crystal	system	theory	remark	avg. O Born effective charge (BEC, aa component) [e]	average Z*bb(O) [e]	average Born effective charge of O along the c axis [e]
perovskite SrZrO3 with 1 Y for Zr and 1 Ta for Zr in 8 formula units	lowest arrangement found, stress-free, space group P-1, pseudocubic axes a ≤ b ≤ c	PBEsol on r2SCAN+rVV10 geometries	not checked against measurements	-2.77	-2.78	-2.79
rock-salt MgO with 1 Zn for Mg in 16 formula units	stress-free, space group Im-3m, pseudocubic axes a ≤ b ≤ c	PBEsol on r2SCAN+rVV10 geometries	not checked against measurements	-1.99	-1.99	-1.99
perovskite (BaZrO3)_8 cell with Ga occupying 1 and Ta occupying 1 of the Zr positions	most favorable arrangement found, cell and ions relaxed, space group P4/m, referred to pseudo-cubic axes a ≤ b ≤ c	PBEsol on r2SCAN+rVV10 geometries	not checked against measurements; its symmetry isn't settled	-2.91	-2.91	-2.91